Computed values

r2SCAN+rVV10 run on Ru(0001), with a full layer of H in fcc hollows, reaction HfCp(NMe2)3 → Hf(C5H5)(NMe2)2* + NMe2* (HfCp(NMe2)3 = (cyclopentadienyl)tris(dimethylamido)hafnium), 1.01 nm² cell (remark: this method missed its lab check on barriers; a lower, reacted state exists; an approximate top, which may be no true saddle; crowded by its periodic images) finished: reaction barrier from the adsorbed state = 1.49 eV
r2SCAN+rVV10 run on bare Cu(111) slab, inhibitor layer of CF3C2H4SH (bound by CF3C2H4SH → C3H4SF3* + ½ H2), 1.48 nm² periodic slab, molecular surface concentration 0.7 nm⁻² finished: mean d(S-Cu) of the bonds to the surface = 2.25 angstrom, mean charge of a molecule's largest adsorbed fragment from Bader analysis = -0.41 e, change in cell dipole moment relative to the uninhibited surface, positive with the positive end outward = 0.07 e Å